DFT results

According to r2SCAN, the Ba-Mg-Sn compound BaMg$_{6}$Sn$_{6}$ in Immm has a formation energy of -0.2 eV/atom.

According to r2SCAN+U+rVV10, LiTl$_{2}$MoCl$_{6}$ (lithium thallium molybdenum chloride) in R$\bar{3}$m has a formation energy of -1.4 eV/atom.